Compound	Space group	Case	Method	Remark	Maximum zone-center phonon frequency (no LO-TO splitting) [1/cm]
Pd₂Co₅Mn	I4/mmm	-	HSE	without LO-TO splitting	277
Cr₃Ta₄	P6/mmm	-	PET-OMat-S (machine-learned potential)	without LO-TO splitting	312
PdNiNb	I4mm	-	r²SCAN	doubtful: differences from other cells or methods may come from unequal k-meshes, smearings or other settings; without LO-TO splitting	219
Cd₂MgTe₃	Cmc2₁	uniaxial [001] strain of -1.5%	r²SCAN	without LO-TO splitting	251